PBE0 gives a pair made of Ca at the Hf position and F at an interstitial site in monoclinic HfO2 (P21/c) (remark: Ca_Hf–F_i(-1) can rearrange into a lower defect; the host may rearrange around Ca_Hf–F_i(-1); Ca_Hf–F_i can rearrange into a lower defect; the host may rearrange around Ca_Hf(0); F_i can rearrange into a lower defect) an E_b (Ca_Hf^× + F_i′ ⇌ (Ca_Hf–F_i)′, positive if bound) of 1.93 eV.